First-principles data

CaRbSb in P4/nmm (start: HSE06) was studied in G₀W₀@HSE06, where its least direct gap by G0W0 from HSE06 equals 2.96 eV and its excess of the least direct gap over the band gap by G0W0 from HSE06 equals 0.14 eV. Within G₀W₀@HSE06, PdK2BrF3 in Pmc2_1 is found to have a least direct gap by G0W0 from HSE06 of 4.79 eV and an excess of the least direct gap over the band gap by G0W0 from HSE06 of 0.01 eV. LaLi3Sb2 in P-3m1 (start: HSE06) was studied in G₀W₀@HSE06, where its least direct gap by G0W0 from HSE06 equals 1.36 eV and its excess of the least direct gap over the band gap by G0W0 from HSE06 equals 0.82 eV. Within G₀W₀@HSE06, KIO in Cmcm is found to have a least direct gap by G0W0 from HSE06 of 3.85 eV and an excess of the least direct gap over the band gap by G0W0 from HSE06 of 0.30 eV. Within G₀W₀@HSE06, wurtzite MgSe in P6_3mc is found to have a least direct gap by G0W0 from HSE06 of 4.78 eV and an excess of the least direct gap over the band gap by G0W0 from HSE06 of 0.00 eV. Experimentally, MgSe (zinc blende, F-43m) has a band gap of 4.05 eV (300 K). Within G₀W₀@HSE06, Rb2K2O3 in Pmmm is found to have a least direct gap by G0W0 from HSE06 of 4.33 eV and an excess of the least direct gap over the band gap by G0W0 from HSE06 of 0.16 eV. SnTl2Li2Te4 in Fmm2 was studied in G₀W₀@HSE06, where its least direct gap by G0W0 from HSE06 equals 1.62 eV and its excess of the least direct gap over the band gap by G0W0 from HSE06 equals 0.05 eV. Rb2O2 in Immm was studied in G₀W₀@HSE06, where its least direct gap by G0W0 from HSE06 equals 5.19 eV and its excess of the least direct gap over the band gap by G0W0 from HSE06 equals 0.09 eV. LiHfIrSn in F-43m (start: HSE06) was studied in G₀W₀@HSE06, where its least direct gap by G0W0 from HSE06 equals 2.72 eV and its excess of the least direct gap over the band gap by G0W0 from HSE06 equals 0.45 eV. K3NCl6 in C2/m (start: HSE06) was studied in G₀W₀@HSE06, where its least direct gap by G0W0 from HSE06 equals 5.92 eV and its excess of the least direct gap over the band gap by G0W0 from HSE06 equals 0.00 eV. Within G₀W₀@HSE06, Na2K2TeO5 in C2 (start: HSE06) is found to have a least direct gap by G0W0 from HSE06 of 5.36 eV and an excess of the least direct gap over the band gap by G0W0 from HSE06 of 0.02 eV. InBa2SbO6 in Fm-3m was studied in G₀W₀@HSE06, where its least direct gap by G0W0 from HSE06 equals 3.69 eV and its excess of the least direct gap over the band gap by G0W0 from HSE06 equals 0.00 eV. Within G₀W₀@HSE06, LuSc3N4 in Pm-3m (start: HSE06) is found to have a least direct gap by G0W0 from HSE06 of 1.21 eV and an excess of the least direct gap over the band gap by G0W0 from HSE06 of 0.00 eV. rock-salt ScN in Fm-3m (start: HSE06) was studied in G₀W₀@HSE06, where its least direct gap by G0W0 from HSE06 equals 2.45 eV and its excess of the least direct gap over the band gap by G0W0 from HSE06 equals 1.07 eV. Experimentally, ScN (Fm-3m) has a smallest direct gap of 2.1 eV (rock-salt). Rb3Sn2HO3 in P-3m1 (start: HSE06) was studied in G₀W₀@HSE06, where its least direct gap by G0W0 from HSE06 equals 3.73 eV and its excess of the least direct gap over the band gap by G0W0 from HSE06 equals 0.00 eV. Within G₀W₀@HSE06, BiBaSe2F in P4/nmm is found to have a least direct gap by G0W0 from HSE06 of 1.33 eV and an excess of the least direct gap over the band gap by G0W0 from HSE06 of 0.00 eV.